DFT results

tetragonal NiTi2V (P4/mmm) by rVV10 => heat of formation -0.21 eV atom⁻¹
rhombohedral Ba2Bi2Br2CaSr (R3m) by PET-MAD-S 1.6 (machine-learned potential) => heat of formation -1.73 eV atom⁻¹
trigonal As2K3Na2Rb (P3m1) by DFT-LDA (remark: doubtful: it includes the strain energy of another functional's geometry) => heat of formation -0.40 eV atom⁻¹
monoclinic As2PdPtSr2 (Pc) by r2SCAN meta-GGA => heat of formation -1.13 eV atom⁻¹
La6N4SeS (C2/m) by r2SCAN meta-GGA => heat of formation -1.82 eV atom⁻¹
tetragonal AuInPd2 (P4/mmm) by r2SCAN meta-GGA => heat of formation -0.43 eV atom⁻¹
tetragonal Cl4H2KTl (I422) by DFT-LDA => heat of formation -1.19 eV atom⁻¹
monoclinic Cd2O4Si (C2/m) by GGA-PBEsol => heat of formation -1.65 eV atom⁻¹